Calculated properties

vdW-DF-C09 predicts that tetragonal HfPtIn₅ in No. 123 has a mean atomic volume of 22 Å³ per atom.
LDA predicts that PbO2 in Fm-3m has a density of states N(E) averaged over approximately E_F ± 0.2 eV of 0.236 states/eV per atom and a mean carrier speed at the Fermi energy of 2.245 10⁵ m/s.
LDA gives Sc2Te2Se in Immm a density of states N(E) averaged over approximately E_F ± 0.2 eV of 0.069 states/eV per atom.
B3LYP predicts that AuBi3O6 in P2/m has a computed bandgap energy of 2.7 eV.
PET-OMat-S (machine-learned potential) gives Lu3NiGa2Ge3 in P-62m a ΔH_f of -0.6 eV/atom.
PBEsol gives monoclinic Ni₃Co₇ in No. 12 a net magnetic moment μ of 1.3 μ_B/atom.
r²SCAN+rVV10 predicts that rhombohedral Te₇O₆F₃₀ in No. 148 has a computed smallest valence-to-conduction band gap at the same k-point of 3.554 eV.
HSE06 predicts that tetragonal Cs₃Ag₂Cl₃IBr in No. 119 has a computed smallest valence-to-conduction band gap at the same k-point of 3.779 eV.
Measurements on LaSb (NaCl type, Fm-3m) find a formation enthalpy of -70.8 kcal/mol. BEEF-vdW predicts that LaSb in P63/mmc has a ΔH_f of -1.1 eV/atom.
HSE06 predicts that trigonal PbCd₂S₃ in No. 156 has a computed smallest valence-to-conduction band gap at the same k-point of 2.408 eV.
r2SCAN gives monoclinic ZrO2 in P21/c (-3% uniaxial strain along [001]) a ΔE vs. the undeformed cell of 5.653 meV/atom and a tension-positive uniaxial stress of -4.728 GPa.
PBEsol gives SnGePb6 in Pmm2 (at 1.5 GPa) a density of states N(E) averaged over approximately E_F ± 0.2 eV of 0.255 states/eV per atom.
EAM (force field) predicts that rhombohedral TaMoNiAl₉ in No. 146 (remark: doubtful: it relaxed to a cell whose proportions differ from the given one's by over 8%; without LO-TO splitting) has a highest-frequency Γ mode without LO–TO splitting of 293 cm⁻¹.
r2SCAN predicts that orthorhombic BaYAgSe₃ in No. 63 (biaxially strained by -2% in the (001) plane) has a ΔE vs. the undeformed cell of 7.648 meV/atom and an average in-plane stress (tensile positive) of -2.276 GPa.
r2SCAN gives KLa2NbO6 in C2/m (remark: doubtful) a directionally averaged hole effective mass (harmonic mean) of 3.047 m₀.
rSCAN predicts that Ca2Al2S5 in P-3m1 (remark: doubtful: it includes the strain energy of another functional's geometry) has a ΔH_f of -1.7 eV/atom.
LAK predicts that Zn2Cd2S2SeTe in Fmm2 (remark: doubtful: it includes the strain energy of another functional's geometry) has an energy relative to the ordered C2 structure of 9.424 meV/atom.
DD-r²SCANH predicts that rhombohedral Al₃SbO₇ in No. 160 (fixed Al₃PO₇ cell) has a computed bandgap energy of 4.7 eV.
PBEsol predicts that monoclinic CrRu₂Rh₆ in No. 12 (biaxially strained by +1.2% in the (001) plane) has a mean atomic volume of 13 Å³ per atom.
PBEsol predicts that orthorhombic URh₂Si₂ in No. 69 (biaxially strained by +2.25% in the (110) plane) has a distance from Si to its farthest first-shell neighbor of 2.414 Å and an ε_⊥ (normal to the (110) plane) of -0.983 %.
r2SCAN predicts that trigonal Sr₂LaFe₃O₉ in No. 164 (biaxially strained by -0.5% in the (0001) plane) has an ε_⊥ (normal to the (0001) plane) of 0.272 %.
PBEsol+DMFT gives NiGe in P213 (-2% uniaxial strain along [111]) a maximum dynamically screened moment of a d shell in the paramagnetic state of 0.041 μB, a max. instantaneous d moment of 0.974 μB and a QP mass enhancement of 1.185.
rev-vdW-DF2 gives Ge2S3H2 in R-3 (at 1.5 GPa) a mean atomic volume of 19 Å³ per atom.
PBEsol predicts that orthorhombic Fe₇Pt in No. 65 (biaxially strained by -2% in the (010) plane) has a lattice constant a of 2.795 Å, a length of lattice vector b of 4.199 Å, a c of 15.58 Å, a mass density of 10.64 g/cm^3, a mean nearest-neighbor separation of 2.363 Å and a min. Fe–1NN distance of 2.339 Å.
r2SCAN predicts that tetragonal AgMnAuAsTe₄ in No. 82 has a mean atomic volume of 31 Å³ per atom.
PET-OMat-S (machine-learned potential) predicts that tetragonal HfTa₂Fe₃ in No. 123 (fixed NbTa₂Fe₃ cell) has a bulk modulus of 204 GPa.
r2SCAN predicts that tetragonal CaTaNO₂ in No. 123 has a ΔH_f of -2.6 eV/atom.
PBEsol gives tetragonal BaZnSb₂ in No. 139 a computed bandgap energy of 0.0 eV.
SevenNet-0 (machine-learned potential) gives B2 WMo in Pm-3m a mean atomic volume of 16 Å³ per atom.
r²SCAN+rVV10 gives orthorhombic CdPbMg₂O₄ in No. 25 a lattice constant a of 5.732 Å, a length of lattice vector b of 5.803 Å, a c of 3.843 Å, a mass density of 5.615 g/cm^3 and a mean nearest-neighbor separation of 2.062 Å.
PBEsol gives orthorhombic Cu₂CdSiTe₄ in No. 40 (remark: doubtful: the gap is so narrow that the bands may be inverted) a conduction-band effective mass of 0.07 m₀.
PBEsol predicts that monoclinic ZnPb₄Te₂Se₃ in No. 8 (remark: doubtful: the gap is so narrow that the bands may be inverted) has a conduction-band effective mass of 0.24 m₀.